According to HSEsol, La2NiPtGe4 (space group Amm2) (1:1 superlattice) has a V/N of 20 Å^3/atom.
At the r2SCAN+SOC level, BaSrCu6Si2 (space group P21/m) (2 + 2 superlattice) (remark: doubtful: it includes the strain energy of another functional's geometry) shows a heat of formation of -0.2 eV per atom.
According to TM, CdSiN2 (space group I-42d) has a harmonic mean of the directional hole effective masses of 1.038 mₑ.
When Mo3Ir (Pm-3n) is measured, a = 4.968 Å (A15). At the r2SCAN level, A15 Mo3Ir shows a unit-cell parameter a of 4.968 angstrom, a volumetric mass density of 13.01 g/cm³, an average distance from each atom to its closest neighbor of 2.557 angstrom and a mean bond length at the Ir site for 12-fold coordination of 2.777 angstrom.
According to PBEsol, SrMg2CuIn (space group I4mm) has a V/N of 24 Å^3/atom.
At the revTPSS level, Ga2Al2P3Sb (space group P3m1) shows a theoretical VBM–CBM gap of 0.0 eV.
At the SOGGA level, Hf2C (space group P-3m1) shows a V/N of 16 Å^3/atom.
At the PBEsol level, Hf6FeSe2 (space group P-62m) shows a mean density of states in a window of roughly ±0.4 eV centred on EF of 0.674 states/eV per atom.
According to HSE06, Ta3Nb3Te2 (space group R-3) (2:2 superlattice) has a theoretical VBM–CBM gap of 0.0 eV.
At the vdW-DF-cx level, Ba2Au2GaSn (space group Pmc21) (1:1 superlattice) shows a mean density of states in a window of roughly ±0.4 eV centred on EF of 0.602 states/eV per atom.
At the LDA level, a sheet of InGaSe2 (2L, parallel, top-layer Se over bottom-layer Ga) (remark: doubtful) shows an electron affinity (EA) of 4.5 eV.
According to TASK, LaAuO3 (space group Ama2) has a median optical transition energy E_med of 7.281 eV.